{"compound": "BeZn3Te4", "space_group": "No. 156", "method": "DFT (PBEsol)", "remark": "without LO-TO splitting", "top optical phonon [cm⁻¹]": 461}
{"compound": "CoCu2Sn2", "space_group": "P-6m2", "method": "PET-OMat-S (machine-learned potential)", "remark": "without LO-TO splitting", "top optical phonon [cm⁻¹]": 249}
{"compound": "MgAuZn2Se4", "space_group": "I-42m", "method": "DFT (PBEsol)", "remark": "without LO-TO splitting", "top optical phonon [cm⁻¹]": 286}
{"compound": "MgHgZn2Te4", "space_group": "No. 82", "method": "DFT (PBEsol)", "remark": "without LO-TO splitting", "top optical phonon [cm⁻¹]": 248}